Simulation summary

Within HISS, a Fe-on-Cu substitution (FeCu) (site 1 of 6) in Co$_{2}$NiCu$_{3}$ (space group P3m1, no. 156) (16.7% Fe) (remark: doubtful: the cell isn't fully relaxed) is found to have a N(E) within ~0.4 eV of E$_{F}$ of 0.274 states/eV per atom, a near-E$_{F}$ spin polarization of -20.07 %, a net spin magnetization integrated over the cell of 12.86 μ_B and a largest on-site spin moment of 3.352 μ_B.
Within r²SCAN, a neutral Y vacancy defect (VY) in BaYZn$_{2}$Ge$_{2}$ (space group P6$_{3}$/mmc, no. 194) (36-atom cell) is found to have a N(E) within ~0.4 eV of E$_{F}$ of 0.400 states/eV per atom.
A Si-on-Ge substitution (SiGe) in MnCo$_{2}$Ge (space group P4/mmm, no. 123) (25% Si) was studied in r²SCAN, where its N(E) within ~0.4 eV of E$_{F}$ equals 0.395 states/eV per atom, its near-E$_{F}$ spin polarization equals 55.54 %, its net spin magnetization integrated over the cell equals 20 μ_B and its largest on-site spin moment equals 3.223 μ_B.
Heusler Co$_{2}$FeGe was studied in PBEsol, where its N(E) within ~0.4 eV of E$_{F}$ equals 1.193 states/eV per atom, its near-E$_{F}$ spin polarization equals -66.96 %, its largest on-site spin moment equals 2.740 μ_B, its magnetocrystalline anisotropy energy (MAE, easy axis positive) equals 0.000 meV/atom, its volumetric magnetocrystalline anisotropy K$_{mc}$ (positive for easy axis, negative for easy plane) equals 0.000 MJ/m³ and its orbital magnetic moment μ$_{L}$ of the most magnetic species equals 0.071 μ_B.